Calculated properties

When a (11-20)-oriented surface of Ta3W3Mo in R3m (thickness t = 6.8 Å) is calculated with r²SCAN, the density of states within about 0.2 eV of the Fermi level is 0.851 states/eV per atom.

When NdRhSi3 in I4mm is calculated with PBEsol+SOC, the density of states within about 0.2 eV of the Fermi level is 1.095 states/eV per atom, the largest spin moment on one atom is 2.947 μB and the largest orbital moment on one atom, in size is 2.015 μB.

We ran GGA-PBEsol on a (110)-oriented surface of PtAu3 in Pmmm (thickness t = 7.0 Å) (remark: doubtful) and found that its density of states within about 0.2 eV of the Fermi level is 0.410 states/eV per atom.

When a (010)-oriented surface of Sc5ZrN6 in C2/m (thickness t = 4.8 Å) is calculated with r²SCAN, the density of states within about 0.2 eV of the Fermi level is 0.237 states/eV per atom.

When a (100)-oriented surface of ScZr2In3 in Cmmm (thickness t = 13.2 Å) is calculated with r²SCAN-L, the density of states within about 0.2 eV of the Fermi level is 0.919 states/eV per atom.

When a (10-10)-oriented surface of MgAu2Ga in P6_3/mmc (thickness t = 3.8 Å) is calculated with LDA (remark: doubtful), the density of states within about 0.2 eV of the Fermi level is 0.330 states/eV per atom.

We ran GGA-PBEsol on Heusler ErPd2In and found that its density of states within about 0.2 eV of the Fermi level is 2.139 states/eV per atom, its mean Fermi velocity is 1.849 10⁵ m/s, its spin polarisation near the Fermi level is -76.59 % and its largest spin moment on one atom is 2.608 μB.

When Ag3Te in Pm-3m is calculated with HSE06, the density of states within about 0.2 eV of the Fermi level is 0.171 states/eV per atom and the mean Fermi velocity is 11.71 10⁵ m/s.

We ran WC on a (100) film of LaIr2Al2 (about 8 Å thick (on the ordered crystal's own axes)) and found that its density of states within about 0.2 eV of the Fermi level is 0.563 states/eV per atom.

We ran HSE06 on a (100)-oriented surface of Au8Ga3Sn2 in C2/m (thickness t = 20.0 Å) and found that its density of states within about 0.2 eV of the Fermi level is 0.305 states/eV per atom.

We ran HSEsol on a slab model of the (001) surface of Ba4PtP (thickness ≈ 10 Å, indices referred to the ordered cell, Pd substituted for the outermost Pt) and found that its density of states within about 0.2 eV of the Fermi level is 0.707 states/eV per atom.

When the (10-10) surface of BaMgAu2Zn2 in P-3m1 (11.7 Å film) is calculated with r²SCAN (remark: doubtful), the density of states within about 0.2 eV of the Fermi level is 0.422 states/eV per atom.

When the (110) surface of Sc3VRu4 in P4/mmm (4.4 Å film) is calculated with GGA-PBEsol, the density of states within about 0.2 eV of the Fermi level is 0.883 states/eV per atom.

When a (001) film of BaCuSe2 (about 9 Å thick (on the ordered crystal's own axes)) is calculated with TM, the density of states within about 0.2 eV of the Fermi level is 0.388 states/eV per atom.

When a (010)-oriented surface of AgCuAu2Sn2 in Cmme (thickness t = 13.3 Å) is calculated with HSE06, the density of states within about 0.2 eV of the Fermi level is 0.337 states/eV per atom.

When D022 TaNi3 in I4/mmm is calculated with vdW-DF2, the density of states within about 0.2 eV of the Fermi level is 0.361 states/eV per atom and the mean Fermi velocity is 4.561 10⁵ m/s.

When the (001) surface of AuCuIn in I4/mmm (6.8 Å film) is calculated with r²SCAN+SOC, the density of states within about 0.2 eV of the Fermi level is 0.462 states/eV per atom.

When NiAs-type NbS is calculated with mBEEF, the density of states within about 0.2 eV of the Fermi level is 0.646 states/eV per atom and the mean Fermi velocity is 5.717 10⁵ m/s.

When the (11-20) surface of Sc2AuGa3 in P3m1 (4.3 Å film) is calculated with HSE06 (remark: doubtful), the density of states within about 0.2 eV of the Fermi level is 0.478 states/eV per atom.

When a (110)-oriented surface of RuO2 in P4_2/mnm (thickness t = 15.8 Å) is calculated with HSEsol, the density of states within about 0.2 eV of the Fermi level is 0.375 states/eV per atom.

When ordered Ta0.8Nb0.2 in I4/m is calculated with r²SCAN+SOC, the density of states within about 0.2 eV of the Fermi level is 1.314 states/eV per atom.

When In2Te in C2/m is calculated with GGA-PBEsol, the density of states within about 0.2 eV of the Fermi level is 0.410 states/eV per atom.

We ran GGA-PBEsol on Ti3Ru2Au in P4/mmm and found that its density of states within about 0.2 eV of the Fermi level is 0.786 states/eV per atom.

We ran r²SCAN on a (11-20)-oriented surface of FeCoNi2 in P-3m1 (thickness t = 6.2 Å) and found that its density of states within about 0.2 eV of the Fermi level is 0.825 states/eV per atom, its spin polarisation near the Fermi level is -70.21 % and its largest spin moment on one atom is 3.285 μB.

When a (110)-oriented surface of ScAg2Zn in P4mm (thickness t = 7.0 Å) is calculated with GGA-PBEsol, the density of states within about 0.2 eV of the Fermi level is 0.678 states/eV per atom.

When the (10-10) surface of Sc3Pd2Ni in P-3m1 (3.9 Å film) is calculated with SG4, the density of states within about 0.2 eV of the Fermi level is 0.744 states/eV per atom.

We ran HSE06 on a (110)-oriented surface of Ta4MoCr in P4/mmm (thickness t = 8.9 Å) and found that its density of states within about 0.2 eV of the Fermi level is 0.606 states/eV per atom.

When a (100)-oriented surface of MgPdGa in I4mm (thickness t = 6.5 Å) is calculated with r²SCAN (remark: doubtful), the density of states within about 0.2 eV of the Fermi level is 0.346 states/eV per atom.

When rock-salt YSe in Fm-3m is calculated with r²SCAN, the density of states within about 0.2 eV of the Fermi level is 0.492 states/eV per atom and the mean Fermi velocity is 8.554 10⁵ m/s.

We ran r²SCAN on a (10-10)-oriented surface of La3Pt2In3 in P-62m (thickness t = 20.2 Å) (remark: doubtful) and found that its density of states within about 0.2 eV of the Fermi level is 0.649 states/eV per atom.

When ordered Ba2As0.5P0.5 in P4/mmm is calculated with GGA-PBEsol, the density of states within about 0.2 eV of the Fermi level is 0.808 states/eV per atom, the shear modulus (Hill average) is 10.34 GPa, the Young's modulus (Hill average) is 27.88 GPa, the elastic constant C11 is 44.49 GPa, the elastic constant C12 is 30.40 GPa and the elastic constant C13 is 17.56 GPa.

We ran GGA-PBEsol on a (101) film of Y5RuAg4 (about 10 Å thick (on the ordered crystal's own axes), with Au for the outermost Ag) and found that its density of states within about 0.2 eV of the Fermi level is 0.904 states/eV per atom.